DFT results

crystal; symmetry; system; functional; remark; result
SnBiSbSe₄; -; ultrathin sheet; HSEsol; doubtful; EA 5.07 eV
Pb2ZrTiO6; Pmm2; +1.5% uniaxial strain along [100]; SevenNet-0 (machine-learned potential); -; "ΔE vs. the undeformed cell 1.123 meV/atom; longitudinal stress in uniaxial tension (+) or compression (−) 1.696 GPa"